1. Sc3TiZn4 (P4/mmm): DFT-r2SCAN maximum sphere-projected spin moment 0.83 μ_B
2. HgPdF4 (P2_1/c): DFT-r2SCAN maximum sphere-projected spin moment 1.37 μ_B, splitting between spin-up and spin-down bands averaged over the top 1 eV of filled states 0.027 eV, splitting between spin-up and spin-down bands averaged over the bottom 1 eV of empty states 0.089 eV
3. Bi3CmS6 (P2_1/m): r²SCAN+rVV10 maximum sphere-projected spin moment 6.74 μ_B
4. Ta5Nb4Fe (P4/mmm): DFT-r2SCAN maximum sphere-projected spin moment 1.95 μ_B